Computed values

r²SCAN gives a (110)-oriented MoPd2Si3 surface in Pmc2_1 (9.6 Å thick film) a nearest-neighbor distance averaged over all atoms of 2.409 Å, a distance between the top and bottom atomic planes of the slab of 9.669 Å and a closest atom–atom distance of 2.347 Å.

r²SCAN predicts that a (11-20)-oriented Mo4NbRu2Ti surface in R-3m (11.0 Å thick film) has a nearest-neighbor distance averaged over all atoms of 2.620 Å, a distance between the top and bottom atomic planes of the slab of 8.976 Å and a closest atom–atom distance of 2.543 Å.